## FeIr₃ (space group Pm3̄m, no. 221), along: 1 0 0
r2SCAN results
theoretical tensile strength σ_max in the cubic [001] direction: 45.6 GPa
elongation at peak tensile stress: 28 %

## Cu₁₆Be₃Al₂ (space group Fm3̄m, no. 225), along: 1 0 0
r2SCAN results
theoretical tensile strength σ_max in the cubic [001] direction: 22.6 GPa
elongation at peak tensile stress: 25 %

## Sc₂HfSi₃O₁₁ (space group Pn3̄, no. 201), along: 1 0 0
r2SCAN results
theoretical tensile strength σ_max in the cubic [001] direction: 23.5 GPa
elongation at peak tensile stress: 20 %